Calculated properties

Q: What does LAK on r2SCAN geometries give for an O atom (bonded to 1 In, 1 Ga and 2 Zn; 2.84 Å from the defect) at an O vacancy with one H 2.6 Å away (charge -1; as H on metal; the missing O was bonded to 2 In and 1 Zn; the metals nearest to the vacant site are In at 1.5 Å, In at 1.9 Å, Zn at 3.3 Å, Zn at 3.4 Å and Zn at 3.5 Å) in low-density amorphous InGaZnO4 (5.53 g/cm³) (remark: such values missed their lab check; a learned potential made the glass; the structure isn't a minimum in HSE06; metals trap two of the electrons, and in HSE06 such forms are almost never as stable as charge +1; the sign means little, as η is near 1)?
A: The ¹⁷O quadrupole coupling constant (C_Q) is -2.11 MHz.